Relaxed structures from a DFT study of interstitial C near the interface of nitrided SiO2 on the polar faces of 4H-SiC

They can include metastable forms and reference structures, such as a clean host or a free molecule. Learned potentials proposed many of the starting structures, and made any amorphous part.

A periodic cell (C83H3N13O62Si122), relaxed in r2SCAN:
283
Lattice="11.0972 0 0 -0.4268 11.089 0 -0.4669 -0.38 26.8402" pbc="T T T"
Si 5.745 4.52 0.251
C 6.25 6.494 0.353
C 7.956 0.667 0.526
C 1.983 2.024 0.72
C 3.248 7.287 0.695
C 0.2 7.908 0.694
C 10.095 2.916 0.775
C 1.179 5.02 0.847
N 8.321 8.739 0.825
N 4.965 1.33 0.93
N 5.374 9.515 0.87
N 2.409 10.209 0.94
N 10.5 10.929 0.874
N 7.053 3.571 0.993
N 4.16 4.25 1.044
N 9.197 5.769 0.961
Si 7.934 6.994 1.198
Si 5.004 7.772 1.206
Si 7.066 9.967 1.216
Si 1.533 0.287 1.331
Si 9.695 1.103 1.277
Si 6.64 1.85 1.333
Si 10.001 9.239 1.251
Si 4.101 10.702 1.344
Si 3.71 2.535 1.359
Si 0.728 3.292 1.411
Si 8.734 4.097 1.408
Si 2.912 5.497 1.405
Si -0.206 6.207 1.435
Si 1.96 8.52 1.355
C 1.529 0.328 3.234
C 9.647 1.091 3.193
C 6.677 1.8 3.229
C 7.897 6.995 3.155
C 4.957 7.716 3.15
C 1.948 8.459 3.242
C 10.075 9.19 3.175
C 7.094 9.978 3.158
C 4.102 10.682 3.239
C 3.66 2.535 3.259
C 0.705 3.29 3.283
C 8.795 4.035 3.279
C 2.822 5.524 3.281
C -0.174 6.237 3.291
C 5.798 4.753 3.539
Si 9.622 7.487 3.836
Si 6.657 8.241 3.809
Si 3.671 8.956 3.842
Si 8.798 10.441 3.818
Si 6.241 0.078 3.858
Si 3.235 0.807 3.879
Si 0.261 1.559 3.869
Si 8.373 2.302 3.872
Si 5.37 2.984 3.869
Si 2.407 3.784 3.901
Si 10.511 4.514 3.904
Si 7.548 5.291 3.864
Si 4.506 6.042 3.868
Si 1.531 6.75 3.893
Si 0.67 9.693 3.858
C 9.636 7.492 5.745
C 6.659 8.238 5.734
C 8.8 10.438 5.732
C 6.24 0.092 5.763
C 3.25 0.825 5.776
C 0.264 1.565 5.765
C 8.377 2.306 5.768
C 5.394 3.047 5.786
C 2.408 3.792 5.786
C 10.51 4.526 5.785
C 7.516 5.282 5.781
C 4.539 6.018 5.786
C 1.542 6.748 5.784
C 3.678 8.958 5.756
C 0.684 9.693 5.76
Si 1.541 0.325 6.388
Si 9.657 1.064 6.378
Si 6.679 1.807 6.401
Si 3.679 2.552 6.399
Si 0.696 3.292 6.395
Si 8.801 4.036 6.386
Si 5.813 4.781 6.406
Si 2.825 5.52 6.402
Si -0.175 6.265 6.388
Si 7.94 7.017 6.391
Si 4.964 7.751 6.397
Si 1.97 8.472 6.406
Si 10.076 9.213 6.386
Si 7.096 9.954 6.383
Si 4.106 10.685 6.399
C 1.554 0.328 8.27
C 9.658 1.067 8.26
C 6.674 1.826 8.293
C 3.703 2.567 8.28
C 0.706 3.302 8.277
C 8.793 4.055 8.263
C 5.817 4.785 8.296
C 2.848 5.528 8.284
C -0.167 6.275 8.269
C 7.948 7.007 8.291
C 4.963 7.74 8.295
C 1.976 8.476 8.308
C 10.086 9.22 8.286
C 7.096 9.956 8.283
C 4.109 10.69 8.299
Si 7.957 0.591 8.923
Si 4.967 1.329 8.933
Si 2.002 2.043 8.881
Si 10.065 2.802 8.855
Si 7.1 3.557 8.927
Si 4.114 4.293 8.943
Si 1.131 5.063 8.88
Si 9.238 5.772 8.921
Si 6.243 6.511 8.935
Si 3.258 7.246 8.949
Si 0.262 7.987 8.941
Si 8.382 8.738 8.928
Si 5.391 9.461 8.938
Si 2.401 10.2 8.949
Si -0.573 10.945 8.923
C 2.023 2.04 10.744
C 10.064 2.808 10.705
C 1.144 5.08 10.745
C -0.131 -0.127 10.83
C 7.962 0.605 10.822
C 4.968 1.337 10.83
C 7.113 3.568 10.822
C 9.249 5.774 10.825
C 6.252 6.516 10.833
C 8.389 8.751 10.825
C 5.388 9.456 10.842
C 4.123 4.3 10.857
C 3.257 7.242 10.859
C 0.257 7.989 10.853
C 2.402 10.2 10.864
Si 0.71 3.307 11.149
Si 9.686 1.115 11.429
Si 6.675 1.845 11.444
Si 8.844 4.037 11.431
Si 7.968 7.021 11.437
Si 1.57 0.366 11.504
Si 3.683 2.572 11.471
Si 5.845 4.795 11.484
Si 2.823 5.515 11.499
Si -0.141 6.25 11.49
Si 4.963 7.724 11.496
Si 1.962 8.466 11.492
Si 10.095 9.253 11.473
Si 7.094 9.972 11.456
Si 4.117 10.7 11.471
C 0.721 3.306 12.874
C 9.708 1.148 13.324
C 6.664 1.864 13.315
C 8.887 4.027 13.344
C 7.984 7.037 13.302
C 7.088 9.989 13.346
C 3.674 2.589 13.384
C 5.893 4.812 13.402
C 2.812 5.482 13.448
C -0.138 6.23 13.449
C 4.952 7.702 13.418
C 1.952 8.462 13.378
C 10.095 9.292 13.381
C 4.12 10.694 13.366
C 1.58 0.397 13.499
Si 0.34 1.814 13.898
Si 8.391 2.338 13.919
Si 2.196 3.713 13.9
Si -0.39 4.36 13.901
Si 7.66 5.309 13.933
Si 3.667 8.964 13.939
Si 8.786 10.533 13.945
Si 6.236 0.145 13.972
Si 3.324 0.871 14.039
Si 5.408 3.113 14.013
Si 9.666 7.563 13.96
Si 6.684 8.242 13.977
Si 4.544 5.945 14.077
Si 1.556 6.715 14.118
Si 0.702 9.724 14.076
C 0.71 3.272 15.195
O 7.997 5.422 15.54
H 6.7 8.231 15.457
O 8.386 2.184 15.556
O 3.477 8.937 15.562
O 8.537 10.728 15.576
N 6.289 0.414 15.718
O 3.641 0.97 15.667
O 4.577 5.684 15.721
N 9.516 7.753 15.669
N 5.367 3.109 15.776
N 0.723 9.424 15.819
N 1.64 6.798 15.903
Si 7.92 0.752 16.203
H 0.689 3.248 16.283
Si 2.124 8.451 16.32
Si 5.054 1.479 16.352
Si 9.033 6.288 16.438
O 10.408 5.43 16.73
Si -0.631 8.768 16.707
Si 5.048 4.51 16.774
Si 0.632 6.268 17.252
O 6.196 5.173 17.726
O 7.947 0.892 17.775
O 8.303 6.747 17.768
O 0.026 7.7 17.75
O 2.563 8.503 17.848
O 9.732 9.697 17.811
O 3.974 3.977 17.905
O 4.944 1.576 17.977
Si 6.958 6.341 18.55
O 0.409 0.596 18.735
O 1.172 5.687 18.686
O 6.051 7.681 18.663
Si 4.06 2.657 18.87
O 2.583 2.028 19.039
Si 10.072 10.484 19.183
Si 7.691 0.428 19.295
O 6.124 10.353 19.333
Si 2.531 8.883 19.409
O 2.193 10.462 19.501
Si 1.783 0.76 19.591
Si 5.626 8.84 19.716
O 9.104 -0.141 19.792
O 7.54 5.833 19.96
O 4.04 8.76 19.955
O 7.482 1.791 20.133
Si 0.793 6.378 20.162
O 1.517 7.854 20.151
O 10.246 6.27 20.335
O 4.631 2.938 20.357
O -0.33 9.799 20.513
O 9.061 3.921 20.881
Si 8.87 5.545 20.852
O 6.321 8.428 21.108
O 1.343 0.915 21.154
Si 8.026 2.75 21.337
O 1.415 5.643 21.466
Si 0.213 10.674 21.797
Si 5.248 2.777 21.871
O 6.702 3.501 21.884
O 7.57 10.484 22.131
O 5.536 1.197 22.15
O 8.461 6.073 22.324
O 8.732 1.854 22.495
Si 6.595 9.246 22.457
O 1.3 9.949 22.747
O 10.52 -0.033 22.759
Si 8.988 0.332 22.987
O 4.392 3.319 23.095
Si 1.618 5.746 23.089
O 5.24 9.849 23.084
Si 5.285 0.286 23.459
O 2.513 7.067 23.455
O 7.321 8.248 23.458
Si 7.807 6.733 23.628
O 2.257 4.425 23.684
O 3.718 0.344 23.757
O 0.155 6.015 23.776
Si 2.055 10.464 24.094
O 6.578 5.904 24.276
Si 3.67 3.836 24.48
O 8.655 0.015 24.559
O 6.15 0.764 24.76
O 8.924 6.838 24.758
Si 3.091 7.681 24.83
O 4.087 5.41 24.905
O 2.585 9.206 24.916
O 1.526 0.267 25.038
O 4.723 7.757 25.012
Si 10.284 6.062 25.051
O -0.027 2.268 25.206
O 8.251 2.357 25.337
O 2.719 2.686 25.278
Si 5.389 6.292 25.294
O 9.865 4.518 25.421
Si 7.597 0.843 25.482
O 5.068 3.457 25.644
Si 1.466 1.761 25.663
Si 9.711 2.942 25.785
O 2.449 6.917 26.135
O -0.16 7.081 26.16
H 0.766 4.632 26.596

A periodic cell (C167H6N26O124Si244, charge +2), relaxed in HSE06:
567
Lattice="10.6704 11.089 0 -11.524 11.089 0 -0.4669 -0.38 26.8402" pbc="T T T"
C -3.539 11.778 0.558
C 7.563 11.792 0.565
C 3.321 7.287 0.733
C 0.213 7.941 0.69
C -9.491 13.15 0.716
C 1.601 13.147 0.727
C 2.85 18.371 0.694
C -0.254 19.028 0.67
C -0.963 2.941 0.819
C -4.763 6.511 0.759
C -1.402 14.024 0.825
C 1.222 5.062 0.886
C 6.327 6.629 0.901
N -2.722 8.782 0.907
N 8.376 8.795 0.925
N -5.694 9.558 0.887
N 5.404 9.573 0.917
N -0.556 10.969 0.92
N 10.547 10.975 0.918
N -6.519 12.457 0.942
C 0.783 16.143 0.875
N -1.845 5.823 1.026
N -8.65 10.245 0.956
N 2.451 10.251 0.964
N 4.577 12.47 0.953
N -4.438 14.697 1.001
N 6.669 14.696 0.996
N -7.326 15.37 0.992
N 3.764 15.372 0.995
N -2.3 16.921 1.033
Si -6.076 7.844 1.294
Si -1.054 9.285 1.313
Si -3.996 9.993 1.277
Si 7.108 10.037 1.304
Si -1.799 12.214 1.334
Si 9.305 12.231 1.334
Si 1.562 19.633 1.331
Si -1.456 20.396 1.326
Si 0.766 3.333 1.445
Si -3.054 7.072 1.419
Si 4.945 7.963 1.439
Si 1.982 8.56 1.354
Si -6.96 10.739 1.383
Si 4.12 10.79 1.405
Si -9.941 11.412 1.377
Si 1.143 11.418 1.383
Si -4.844 12.95 1.372
Si 6.255 12.999 1.378
Si -7.777 13.645 1.385
Si 3.328 13.685 1.388
Si 0.339 14.417 1.443
Si 2.518 16.603 1.443
Si -2.322 4.137 1.455
Si 2.933 5.521 1.47
Si -0.164 6.25 1.489
Si -2.736 15.213 1.478
Si 5.414 15.867 1.457
Si -0.571 17.337 1.479
Si -3.357 18.231 1.511
Si -5.726 15.714 1.553
C -6.109 7.77 3.206
C 1.994 8.497 3.245
C -0.972 9.236 3.22
C -3.971 10.026 3.197
C 7.129 10.038 3.214
C -1.844 12.22 3.229
C 9.258 12.226 3.23
C 1.556 19.585 3.229
C -1.398 20.333 3.227
C 0.749 3.335 3.306
C -2.266 4.089 3.315
C 2.884 5.567 3.32
C -0.12 6.289 3.333
C -3.122 7.055 3.289
C 4.987 7.796 3.276
C -6.958 10.731 3.262
C 4.137 10.742 3.279
C -9.945 11.472 3.26
C 1.149 11.468 3.266
C -4.815 12.944 3.255
C 6.283 12.948 3.261
C -7.812 13.682 3.271
C 3.283 13.683 3.276
C 0.317 14.422 3.305
C -2.695 15.178 3.325
C -5.668 15.938 3.344
C 5.427 15.918 3.317
C 2.452 16.653 3.305
C -0.551 17.378 3.326
C -3.549 18.156 3.325
Si 0.3 1.608 3.902
Si 2.448 3.827 3.936
Si -0.553 4.562 3.939
Si -3.544 5.33 3.937
Si 1.581 6.791 3.933
Si -1.414 7.538 3.92
Si -4.404 8.294 3.872
Si 6.701 8.325 3.917
Si -7.391 9.001 3.872
Si 3.687 9.033 3.918
Si 0.714 9.741 3.89
Si -2.262 10.482 3.861
Si 8.842 10.499 3.872
Si -5.25 11.22 3.895
Si 5.845 11.243 3.909
Si -8.239 11.953 3.908
Si 2.852 11.97 3.917
Si -0.13 12.693 3.902
Si -3.116 13.434 3.912
Si 7.979 13.447 3.909
Si -6.104 14.155 3.931
Si 4.997 14.183 3.917
Si 2.025 14.921 3.929
Si -0.969 15.649 3.942
Si 4.154 17.152 3.919
Si 1.167 17.877 3.92
Si -1.812 18.638 3.941
Si 0.301 20.832 3.888
Si 4.565 6.076 3.954
Si -3.952 16.417 3.962
C 0.3 1.61 5.786
C 2.447 3.837 5.808
C -0.549 4.571 5.811
C -3.542 5.326 5.811
C 4.579 6.068 5.818
C 1.586 6.794 5.812
C -1.412 7.538 5.799
C -4.406 8.283 5.774
C 6.695 8.289 5.799
C -7.39 9.004 5.774
C 3.704 9.011 5.803
C 0.725 9.737 5.781
C -2.263 10.479 5.76
C 8.836 10.483 5.767
C -5.25 11.228 5.787
C 5.847 11.23 5.799
C -8.234 11.965 5.793
C 2.86 11.966 5.801
C -0.129 12.697 5.786
C -3.114 13.441 5.793
C 7.984 13.442 5.794
C -6.092 14.187 5.801
C 5.004 14.184 5.798
C 2.019 14.925 5.805
C -0.976 15.66 5.811
C -3.967 16.418 5.822
C 4.151 17.153 5.799
C 1.158 17.882 5.803
C -1.836 18.63 5.809
C 0.3 20.828 5.778
Si 0.732 3.337 6.42
Si -2.266 4.087 6.416
Si 2.87 5.565 6.434
Si -0.133 6.306 6.421
Si -3.122 7.051 6.426
Si -6.105 7.784 6.423
Si 4.991 7.792 6.444
Si 2 8.516 6.443
Si -0.983 9.258 6.42
Si -3.97 9.996 6.412
Si 7.13 10.009 6.43
Si -6.958 10.727 6.418
Si 4.138 10.739 6.435
Si -9.944 11.461 6.407
Si 1.152 11.46 6.41
Si -1.834 12.196 6.403
Si 9.263 12.204 6.406
Si -4.815 12.945 6.428
Si 6.279 12.955 6.431
Si -7.801 13.689 6.424
Si 3.3 13.693 6.423
Si 0.31 14.423 6.419
Si -2.688 15.171 6.421
Si -5.673 15.915 6.443
Si 5.424 15.915 6.43
Si 2.449 16.653 6.422
Si -0.551 17.393 6.424
Si -3.543 18.144 6.442
Si 1.581 19.603 6.429
Si -1.404 20.354 6.426
C -1.408 1.106 8.277
C 0.736 3.339 8.293
C -2.271 4.092 8.282
C -5.25 4.823 8.312
C 2.877 5.565 8.302
C -0.135 6.312 8.291
C -3.117 7.047 8.312
C -6.105 7.779 8.308
C 4.992 7.781 8.322
C -9.092 8.513 8.32
C 2.003 8.514 8.33
C -0.979 9.262 8.307
C -3.971 9.996 8.3
C 7.127 9.999 8.312
C -6.958 10.728 8.308
C 4.139 10.731 8.321
C -9.94 11.455 8.279
C 1.156 11.455 8.283
C -1.834 12.193 8.274
C -4.818 12.953 8.307
C 6.279 12.954 8.313
C -7.79 13.695 8.292
C 3.306 13.695 8.294
C 0.309 14.427 8.292
C -2.696 15.179 8.283
C -5.676 15.913 8.318
C 2.451 16.653 8.294
C -0.56 17.4 8.29
C -3.542 18.137 8.321
C -1.405 20.352 8.31
Si -1.006 2.841 8.87
Si -3.966 3.596 8.942
Si 1.161 5.098 8.895
Si -1.831 5.807 8.937
Si -4.825 6.548 8.946
Si -2.685 8.773 8.941
Si 8.414 8.777 8.949
Si -5.676 9.495 8.945
Si -11.64 10.987 8.94
Si -0.543 10.984 8.94
Si -3.537 11.717 8.935
Si 7.56 11.723 8.944
Si -6.527 12.455 8.94
Si 4.571 12.46 8.948
Si -9.49 13.169 8.889
Si 1.609 13.168 8.891
Si -1.43 13.926 8.869
Si -4.391 14.682 8.942
Si 0.739 16.186 8.892
Si -2.254 16.895 8.94
Si -7.808 7.28 8.957
Si 3.286 7.282 8.968
Si 0.289 8.023 8.959
Si 5.42 9.5 8.959
Si -8.667 10.237 8.954
Si 2.428 10.239 8.964
Si -7.381 15.418 8.956
Si 3.718 15.418 8.952
Si -5.251 17.638 8.955
Si -0.134 19.113 8.956
C -1.012 2.837 10.714
C -9.478 13.158 10.743
C 1.621 13.157 10.746
C -1.438 13.925 10.712
C 0.74 16.198 10.747
C -3.958 3.6 10.83
C 1.165 5.111 10.75
C -1.825 5.802 10.833
C -4.821 6.546 10.836
C -2.681 8.781 10.829
C -5.682 9.484 10.839
C -11.633 10.994 10.838
C -0.535 10.994 10.839
C -3.534 11.723 10.826
C 7.562 11.725 10.834
C -6.531 12.457 10.827
C 4.567 12.458 10.836
C -4.384 14.688 10.828
C -2.251 16.891 10.833
C -5.248 17.636 10.842
C -3.109 19.871 10.835
C -7.816 7.271 10.857
C 3.28 7.272 10.866
C 0.279 8.019 10.861
C 5.414 9.486 10.851
C -8.674 10.231 10.858
C 2.424 10.231 10.868
C -7.376 15.42 10.855
C 3.722 15.419 10.854
C -0.147 19.108 10.857
Si 0.732 3.336 11.142
Si 0.307 14.425 11.141
Si -1.387 1.146 11.439
Si -2.231 4.066 11.44
Si -3.106 7.05 11.434
Si -3.976 10 11.449
Si -1.814 12.234 11.436
Si -4.823 12.963 11.435
Si 6.274 12.966 11.444
Si -2.656 15.153 11.437
Si -3.532 18.139 11.438
Si -5.231 4.824 11.479
Si 2.843 5.542 11.492
Si -0.122 6.278 11.492
Si -6.11 7.752 11.489
Si 4.986 7.753 11.498
Si -9.111 8.497 11.48
Si 1.984 8.498 11.489
Si -0.98 9.283 11.476
Si 7.12 10.003 11.459
Si -6.956 10.727 11.452
Si 4.14 10.73 11.465
Si -9.935 11.485 11.499
Si 1.163 11.487 11.506
Si -7.819 13.691 11.457
Si 3.278 13.692 11.463
Si -5.657 15.912 11.479
Si 2.42 16.631 11.487
Si -0.546 17.366 11.487
Si -1.405 20.372 11.477
C 0.733 3.33 12.864
C 0.308 14.419 12.862
C -1.369 1.173 13.334
C -3.097 7.062 13.295
C -3.985 10.01 13.33
C 7.11 10.012 13.34
C -6.958 10.713 13.335
C -1.796 12.262 13.33
C -4.839 12.974 13.298
C 6.258 12.977 13.309
C -2.619 15.139 13.349
C -3.523 18.149 13.298
C -2.193 4.052 13.355
C -5.19 4.834 13.389
C 2.823 5.503 13.422
C -0.129 6.254 13.44
C -6.127 7.722 13.406
C 4.969 7.722 13.415
C -9.127 8.487 13.359
C 1.967 8.488 13.369
C -0.985 9.316 13.382
C 4.137 10.715 13.351
C -7.836 13.703 13.358
C 3.262 13.705 13.368
C -5.616 15.921 13.389
C 2.4 16.591 13.417
C -0.553 17.342 13.433
C -1.411 20.404 13.382
C -9.934 11.507 13.479
C 1.165 11.509 13.488
Si 0.359 1.842 13.886
Si -2.69 2.36 13.924
Si 2.211 3.737 13.877
Si -0.372 4.384 13.894
Si -3.432 5.335 13.919
Si -7.411 8.985 13.914
Si 3.683 8.986 13.926
Si -2.295 10.557 13.94
Si 8.803 10.557 13.945
Si -5.265 11.249 13.928
Si 5.828 11.254 13.944
Si -0.068 12.932 13.887
Si -3.117 13.448 13.918
Si 1.785 14.828 13.878
Si -0.798 15.473 13.889
Si -3.856 16.421 13.918
Si -1.842 18.672 13.95
Si -6.545 5.963 14.05
Si 4.55 5.96 14.048
Si -1.42 7.587 13.954
Si -4.397 8.266 13.961
Si 6.701 8.266 13.968
Si -8.191 11.977 13.981
Si 2.908 11.982 14.002
Si -6.102 14.215 13.976
Si 4.995 14.22 13.989
Si 1.566 6.736 14.077
Si -10.376 9.744 14.059
Si 0.717 9.747 14.064
Si 1.144 17.825 14.065
C 0.738 3.3 15.176
C 0.309 14.392 15.175
H -4.386 8.265 15.441
H 6.716 8.26 15.448
O -3.144 5.465 15.53
O -7.604 8.948 15.534
O 3.483 8.946 15.546
O -3.552 16.539 15.528
O -2.707 2.194 15.562
O -2.548 10.744 15.574
O 8.548 10.743 15.577
O -7.889 12.052 15.6
O 3.214 12.065 15.623
O -3.139 13.282 15.555
O 4.541 5.664 15.684
N -1.595 7.788 15.665
N -5.22 11.494 15.667
N 5.873 11.507 15.685
N -6.15 14.184 15.735
N 4.948 14.199 15.749
O 4.122 16.764 15.688
N -2.005 18.862 15.662
N 0.733 9.434 15.808
N 1.22 17.888 15.836
N 0.32 20.515 15.802
N 1.632 6.804 15.854
Si -3.605 11.848 16.181
Si 7.494 11.848 16.186
H 0.723 3.27 16.264
Si -8.954 8.439 16.27
Si 2.127 8.447 16.28
Si -6.47 12.54 16.254
Si 4.629 12.561 16.286
H 0.293 14.363 16.262
Si -2.111 6.33 16.423
Si -2.519 17.406 16.42
O -0.739 5.453 16.68
Si -0.621 8.787 16.692
Si -6.518 15.571 16.714
Si 4.588 15.59 16.731
O -1.147 16.532 16.689
Si -1.025 19.853 16.686
Si 0.212 17.339 17.147
Si 0.605 6.266 17.158
O -4.975 5.189 17.708
O 0.028 7.69 17.713
O -5.415 16.262 17.694
O -3.303 17.856 17.731
O -0.37 18.76 17.705
O -2.869 6.77 17.75
O -8.493 8.428 17.796
O 2.586 8.449 17.808
O -1.311 9.708 17.83
O -3.621 11.971 17.762
O 7.484 11.957 17.767
O -7.606 14.994 17.813
O 3.507 15.022 17.841
O -1.726 20.765 17.819
O -6.644 12.56 17.861
O 4.474 12.606 17.901
Si -4.223 6.364 18.516
Si -4.646 17.424 18.499
O 1.144 5.67 18.592
O 0.808 16.734 18.554
O -5.134 7.694 18.68
O 5.973 7.659 18.722
Si -7.542 13.631 18.695
O 0.251 0.656 18.841
O -0.135 11.755 18.846
Si 3.577 13.676 18.751
O -9.028 13.062 18.944
O 2.093 13.088 18.977
Si -1.078 10.487 19.22
Si -1.517 21.542 19.211
Si -8.629 8.849 19.33
Si 2.469 8.867 19.343
O 6.012 10.333 19.31
O -5.063 10.351 19.319
Si -3.899 11.481 19.264
Si 7.192 11.452 19.26
O -9.057 10.406 19.355
O 2.089 10.434 19.389
Si -9.821 11.818 19.555
Si 1.307 11.838 19.581
Si 5.532 8.835 19.74
Si -5.564 8.851 19.727
O 8.554 10.779 19.759
O -2.518 10.859 19.778
O -3.673 5.844 19.939
O -4.068 16.853 19.893
Si 0.657 6.411 19.987
O -7.154 8.795 19.972
O 3.944 8.755 19.988
O -1.333 17.185 19.959
Si 0.296 17.431 19.964
O -0.974 6.237 20.108
O 1.418 7.86 20.068
O -4.11 12.821 20.147
O 7.001 12.785 20.148
O -6.855 13.788 20.139
O 1.018 18.901 20.059
O 4.208 13.866 20.22
O -0.382 9.829 20.57
O -0.812 20.896 20.564
Si -2.302 5.513 20.728
Si -2.672 16.593 20.658
O -2.18 3.885 20.786
O -2.658 14.989 20.961
O -4.889 8.46 21.135
O 6.216 8.49 21.165
O -10.103 11.946 21.161
O 1.007 11.955 21.185
Si -3.168 2.709 21.312
O 1.17 5.706 21.362
Si -3.654 13.776 21.378
O 0.736 16.746 21.376
Si -6.44 13.532 21.661
Si 4.71 13.692 21.737
Si -10.891 10.677 21.82
Si 0.21 10.687 21.834
O -5.074 14.369 21.949
O 6.13 14.458 21.886
O -2.767 17.414 22.048
O 7.587 10.515 22.14
O -6.082 12.021 22.126
O -2.514 6.041 22.235
O -3.479 10.397 22.175
O 5.011 12.156 22.186
O -2.409 1.892 22.497
Si -4.467 9.171 22.498
Si 6.639 9.278 22.489
O -2.914 12.909 22.531
O -7.73 13.922 22.555
O -0.568 0.059 22.771
O -9.844 9.914 22.799
O 1.251 9.906 22.815
O -0.992 11.16 22.781
O 3.571 14.199 22.75
Si 1.245 5.738 22.957
Si -2.552 11.404 23.011
Si 8.558 11.472 22.995
Si 0.847 16.845 22.977
O -5.104 16.953 23.105
O -5.736 9.741 23.316
O 5.363 9.818 23.31
Si -3.691 17.8 23.269
O 1.705 4.255 23.383
O -3.71 8.113 23.404
O 7.457 8.253 23.411
Si -3.356 6.558 23.488
O 2.377 6.775 23.488
Si -6.224 11.25 23.544
O 1.403 15.437 23.509
O 1.881 17.987 23.453
Si 4.866 11.331 23.564
O -4.704 5.687 23.689
O -0.541 17.16 23.749
Si 3.048 3.502 23.79
O -0.09 6.128 23.755
O -7.779 11.254 23.903
O 3.31 11.27 23.905
Si 2.752 14.737 24.019
Si 5.214 5.78 24.107
O 4.172 4.616 24.244
Si -9.068 10.334 24.159
Si 2.041 10.331 24.165
O 4.649 7.208 24.541
O -2.888 11.089 24.584
O 8.192 11.136 24.558
O -6.542 7.291 24.695
O -2.973 17.479 24.669
Si -5.818 5.846 24.835
O -2.458 6.509 24.818
Si -8.136 7.496 24.791
Si 3.032 7.469 24.774
O -5.375 11.936 24.768
O 5.708 11.97 24.814
O 3.753 15.756 24.779
O -8.575 9.024 24.937
O 2.597 8.992 24.891
O -8.905 13.638 25.017
Si -0.969 6.045 25.111
O -10.007 11.22 25.127
O 2.205 13.611 25.051
Si -1.454 17.1 25.073
O -0.061 2.15 25.228
O 1.104 11.19 25.158
O -0.484 13.23 25.238
O -2.827 2.381 25.38
O -3.265 13.439 25.382
O -1.085 4.467 25.491
Si -3.922 11.928 25.514
Si 7.177 11.969 25.521
O -1.583 15.541 25.512
O -5.31 16.355 25.525
Si 1.419 1.646 25.675
Si 1.003 12.724 25.687
Si -1.36 2.913 25.843
Si -1.796 13.973 25.845
O -0.259 7.129 26.138
O 2.075 17.785 26.138
O -0.856 18.23 26.116
O -5.001 5.859 26.222
O 2.744 6.677 26.163
H 0.797 4.685 26.638
H 0.359 15.773 26.626
C -5.492 16.89 26.562
